Computed values

Crystal, Case, Functional, Remark, Activation barrier from the separately adsorbed reactants [eV]
step in which adsorbed AlH(CH3)2Cl and adsorbed RuCl3 react to give adsorbed Al(CH3)2Cl and adsorbed RuHCl3 on Al-terminated RuAl(100), -, RPBE//rev-vdW-DF2, "a bond is so stretched that an adsorbate may be little more than its pieces; the barrier may be far too high, as the path may not begin at the reactant's lowest pose", 1.05
reaction Ru(C2H5)Cp(CO)2* + O* → Ru(C2H4)Cp(CO)2* + OH* on Ru(10-15), -, r2SCAN+rVV10//rev-vdW-DF2, the same calculation in rev-vdW-DF2 missed its lab check, 2.15
conversion of adsorbed WO2Cl2 and adsorbed zinc into adsorbed WO2Cl and adsorbed ZnCl on W(110), -, optB88-vdW//rev-vdW-DF2, "the same calculation in rev-vdW-DF2 missed its lab check; a pose with a barely broken bond is lower; only an estimate, as no saddle converged", 0.23
the reaction CH3CCH* + O* → CH2CCH* + OH* on Mo(110), -, rev-vdW-DF2, this method missed its lab check, 1.72
reaction TiI4* + SiCl3* → TiI3* + SiCl3I* on Si-terminated C49-TiSi2(021) (axes a < c < b), -, optB88-vdW//rev-vdW-DF2, "the same calculation in rev-vdW-DF2 missed its lab check; the surface itself rearranges; close to its periodic image, so may depend on the cell's size; further bonds break past the saddle", 0.99
Co(CH2CHCH2)* + H* → Co* + CH3CHCH2* step on the Si-terminated (111) facet of CoSi2, -, rev-vdW-DF2, "this method missed its lab check; the saddle is only one stage's, and another may be higher; DFT didn't follow the whole path", 1.26
conversion of adsorbed CH3CHC(O)CHCHCHCH and adsorbed oxygen into adsorbed CH3CHC(O)CHCHCHC and adsorbed OH on Ir(111), -, rev-vdW-DF2, this method missed its lab check, 1.43
the reaction MoO2Cl2* + Si* → MoO2Cl* + SiCl* on Si-terminated Mo5Si3(110), -, RPBE//rev-vdW-DF2, a lower minimum lies just before the saddle, 0.12
AlH(CH3)2* + RhCl3* → AlH(CH3)2Cl* + RhCl2* step on the (110) surface of RhAl with mixed Al/Rh termination, -, RPBE//rev-vdW-DF2, "a bond is so stretched that an adsorbate may be little more than its pieces; the saddle is only one stage's, and another may be higher; DFT didn't follow the whole path", 0.22
the reaction Rh(acac)(CO)2* + O* → Rh(CH3C(O)CHC(CH2)O)(CO)2* + OH* on Rh(111) precovered with 5.1 O per nm², "1.57 nm² cell, acac: acetylacetonate", rev-vdW-DF2, this method missed its lab check on clean surfaces' barriers, 1.01
conversion of Al(N(CH3)2)3* and TiBr4* to Al(N(CH3)2)3Br* and TiBr3* on aluminum-terminated γ-TiAl(110), -, optB88-vdW//rev-vdW-DF2, the same calculation in rev-vdW-DF2 missed its lab check; the program warned about an electronic state, 0.86
the reaction AlH3Cl* + CoCl* → AlH2Cl* + CoHCl* on Al/Co-terminated CoAl(110), -, r2SCAN+rVV10//rev-vdW-DF2, the same calculation in rev-vdW-DF2 missed its lab check; the energy of spin polarization is rev-vdW-DF2's; the program warned about an electronic state; the slab's lower magnetic state isn't used, 1.48
Al(N(CH3)2)2* + TaF5* → Al(N(CH3)2)2F* + TaF4* on the Al-terminated Al3Ta(110) surface, -, r2SCAN+rVV10//rev-vdW-DF2, the same calculation in rev-vdW-DF2 missed its lab check, 0.10
reaction of adsorbed NH with adsorbed O to give adsorbed OH and adsorbed N on the (110) surface of NiAl terminated by both Al and Ni, -, RPBE//rev-vdW-DF2, -, 1.62
the reaction HBr* + O* → OH* + Br* on Si-terminated tetragonal MoSi2(112), -, RPBE//rev-vdW-DF2, the surface itself rearranges, 0.02
amidinate-to-amidine conversion on Cu(111) (iPr-amd* + H2O* → HiPr-amd* + OH*), "HiPr-amd: N,N'-diisopropylacetamidine, iPr-amd: N,N'-diisopropylacetamidinate", rev-vdW-DF2, this method missed its lab check, 0.15
reaction Ru(acac)* + H* → Ru* + Hacac* on Ru/Si-terminated CsCl-type RuSi(110), "Hacac: acetylacetone (enol), acac: acetylacetonate", RPBE//rev-vdW-DF2, "only an estimate, as no saddle converged", 2.08
elementary step MoF6(ads) + H(ads) → MoF5(ads) + HF(ads) on the Si-terminated (110) surface of Mo3Si, -, RPBE//rev-vdW-DF2, -, 1.79
the reaction Ni(CH2CHCH2)2* + O* → Ni(CH2CHCH2)(CH2CHCH)* + OH* on Ni(111), -, RPBE//rev-vdW-DF2, -, 1.10
reaction Rh(Cp)* + H* → Rh* + CpH* on Si-terminated MnP-type RhSi(011) (axes b < a < c), -, r2SCAN+rVV10//rev-vdW-DF2, "the same calculation in rev-vdW-DF2 missed its lab check; the path may rise further; only an estimate, as no saddle converged", 2.48
reaction WOF4* + Si* → WOF3* + SiF* on Si-terminated tetragonal WSi2(112), -, optB88-vdW//rev-vdW-DF2, the same calculation in rev-vdW-DF2 missed its lab check, 0.36
the reaction NbBr* + H* → Nb* + HBr* on Si-terminated NbSi2(10-12), -, RPBE//rev-vdW-DF2, "only an estimate, as no saddle converged; the top lies below the separated reactants or products", 2.38
reaction of adsorbed Al(C2H5) with adsorbed H to form adsorbed Al and adsorbed C2H6 on Al-terminated Al3Ti(110), -, optB88-vdW//rev-vdW-DF2, the same calculation in rev-vdW-DF2 missed its lab check, 1.75
reaction ScCl3* + H* → ScCl2* + HCl* on Al/Sc-terminated Al3Sc(111) precovered with 10.3 H per nm², simulation cell of 1.16 nm² in the surface plane, RPBE//rev-vdW-DF2, "the barrier may be far too high, as the path may not begin at the reactant's lowest pose; the layer rearranges into a higher form than its reference, and a lower one may exist; the saddle is mainly another motion than the bond's breaking", 2.35